HSE06+D4 run on ilmenite-type ZnSiO3 finished: theoretical Eg (direct) = 5.706 eV
GFN1-xTB (tight binding) run on Sn2Si3 [Imm2], +1% biaxial strain parallel to (100) finished: E(ε) − E(0) = 2.225 meV atom⁻¹, average in-plane stress (tensile positive) = 1.254 GPa
DFT (PBEsol) run on CuAu [Pm-3m] finished: D(E) averaged from about 0.2 eV below to about 0.2 eV above EF = 0.289 states/eV per atom, average vF = 12.43 10⁵ m/s
DFT (PBE) run on baddeleyite-type NbNO, under uniaxial strain of -3% in the [001] direction finished: distance from Nb to its farthest first-shell neighbor = 2.176 Å, mean ε_trans = 0.720 %